DFT results

vdW-DF3-opt2 gives ScAu2NiB (P4/mmm) a density of states within about 0.2 eV of the Fermi level of 0.589 states/eV per atom.
HSE gives ScRh2NiB (P4/mmm) ((110)-plane biaxial strain: +3%, cell clamped out of plane) a density of states within about 0.2 eV of the Fermi level of 0.043 states/eV per atom, an energy relative to the unstrained cell of 31.31 meV/atom and a mean in-plane stress, positive in tension of 12.12 GPa.
r²SCAN gives CuAg (P-6m2) a density of states within about 0.2 eV of the Fermi level of 0.294 states/eV per atom and a mean Fermi velocity of 11.72 10⁵ m/s.
LAK gives ZrMo3B4 (Pmm2) a density of states within about 0.2 eV of the Fermi level of 0.342 states/eV per atom.
r²SCAN gives Ti3MoAl2 (P4/mmm) (constrained to the Ti3MoGa2 lattice) a density of states within about 0.2 eV of the Fermi level of 0.604 states/eV per atom, a Drude plasma energy (mean over directions) of 2.611 eV, a Drude plasma energy (in the basal plane) of 2.892 eV, a Drude plasma energy (along c) of 1.928 eV, a resistivity times mean free path, ρλ (mean over directions) of 20.53 10⁻¹⁶ Ω m² and a resistivity times mean free path, ρλ (in the basal plane) of 17.12 10⁻¹⁶ Ω m².
r2SCAN-L gives Ba2IrO3 (Immm) a density of states within about 0.2 eV of the Fermi level of 0.300 states/eV per atom.
r2SCAN+SOC gives TiAuIn2 (P4/mmm) a density of states within about 0.2 eV of the Fermi level of 0.549 states/eV per atom and a mean Fermi velocity of 4.346 10⁵ m/s.
rSCAN predicts that Be5Hf (P6/mmm) has a density of states within about 0.2 eV of the Fermi level of 0.231 states/eV per atom.
GGA-PBEsol gives Sb3GaS4Te2 (Cm) a density of states within about 0.2 eV of the Fermi level of 0.246 states/eV per atom.
GGA-PBEsol predicts that TaCo (Cmcm) has a density of states within about 0.2 eV of the Fermi level of 0.536 states/eV per atom, a mean Fermi velocity of 2.782 10⁵ m/s, a Drude plasma energy (mean over directions) of 3.390 eV and a resistivity times mean free path, ρλ (mean over directions) of 17.49 10⁻¹⁶ Ω m².
AM05 gives ScZn3 (P63/mmc) (constrained to the TiZn3 lattice) a density of states within about 0.2 eV of the Fermi level of 0.486 states/eV per atom.
HISS predicts that SrPt3Al2 (P6/mmm) has a density of states within about 0.2 eV of the Fermi level of 0.238 states/eV per atom.
HSE predicts that W2PtPd3 (Pmm2) (constrained to the Nb2PtPd3 lattice) has a density of states within about 0.2 eV of the Fermi level of 0.422 states/eV per atom.
r²SCAN gives Ag2Al7 (P-31m) (remark: doubtful) a density of states within about 0.2 eV of the Fermi level of 0.288 states/eV per atom.
HSE gives LaAuPdGe2 (I-4m2) a density of states within about 0.2 eV of the Fermi level of 0.298 states/eV per atom.
LDA predicts that ordered Ba0.5Sr0.5As (P-6m2) (constrained to the BaCaAs2 lattice) has a density of states within about 0.2 eV of the Fermi level of 0.133 states/eV per atom.
LDA predicts that ScHfRuFe (F-43m) has a density of states within about 0.2 eV of the Fermi level of 0.926 states/eV per atom and a mean Fermi velocity of 3.579 10⁵ m/s.
rVV10 gives Y2ZrN2 (R-3m) a density of states within about 0.2 eV of the Fermi level of 0.498 states/eV per atom, a shear modulus (Hill average) of 36.77 GPa, a Young's modulus (Hill average) of 99.66 GPa, an elastic constant C11 of 244.4 GPa, an elastic constant C12 of 60.56 GPa and an elastic constant C13 of 52.36 GPa.
r2SCAN+SOC predicts that LaCu2B2C (I4/mmm) (on the lattice of LaIr2B2C) has a density of states within about 0.2 eV of the Fermi level of 0.425 states/eV per atom.
r2SCAN+D3(BJ) gives MoRu7 (Fmm2) a density of states within about 0.2 eV of the Fermi level of 0.731 states/eV per atom.
GGA-PBEsol predicts that TiCdGa2 (P4/mmm) has a density of states within about 0.2 eV of the Fermi level of 0.366 states/eV per atom, a mean Fermi velocity of 5.756 10⁵ m/s, a shear modulus (Hill average) of 54.83 GPa, a Young's modulus (Hill average) of 140.1 GPa, an elastic constant C11 of 173.8 GPa and an elastic constant C12 of 73.82 GPa.
GGA-PBEsol predicts that RbNaCdF6 (P312) (+3% [11-20]/[0001] shear strain) has a density of states within about 0.2 eV of the Fermi level of 1.216 states/eV per atom, an energy relative to the unstrained cell of 0.518 meV/atom and a shear stress of 0.290 GPa.
HSE gives Zr2Ge (P4/nmm) a density of states within about 0.2 eV of the Fermi level of 0.527 states/eV per atom.
LDA predicts that 3R-TaSe2 (+4.5% [1-100]/[11-20] shear strain) has a density of states within about 0.2 eV of the Fermi level of 0.802 states/eV per atom and a mean Fermi velocity of 2.668 10⁵ m/s.